First-principles data

Compound, Symmetry, Case, Method, Result, experiment
Co2Ag2Cu3, #8, "Pd-for-Ag substitution (next to 4 Ag, 5 Co and 3 Cu), 1-in-10 replacement", PBEsol, substitution energy -0.6 eV, -
BaMgAuAg, R3m, "(11-20) surface, 4.7 Å film", PBEsol, work function 3.2 eV, -
Sr3Nb2O7, #139, "neutral Nb self-interstitial, 24 atoms per supercell", r2SCAN, density of states within about 0.4 eV of the Fermi level 0.358 states/eV per atom, -
In4Ga3P3As4, #8, "Zn-for-In substitution (next to 3 As and 1 P), 1-in-12 replacement", LDA, computed gap between filled and empty levels 0.000 eV, -
Ti4Ni2P3, #38, "(010) surface, film thickness 10.7 Å", PBEsol, density of states within about 0.2 eV of the Fermi level 0.688 states/eV per atom, -
HfPt6Cu, P4/mmm, "neutral Hf vacancy, 32-atom cell", r2SCAN, mean outward shift of the defect site's first shell of neighbours -0.043 Å; largest shift of a host atom 0.054 Å, -
ZnMoF6, #12, -, LDA, largest spin moment on one atom 1.626 μB, -
silver antimony telluride (AgSbTe2), #12, "(010) surface, film thickness 6.5 Å", HSE06, computed band gap 0.0 eV, "bulk AgSbTe2 (rocksalt, Fm-3m): band gap = 0.01 eV"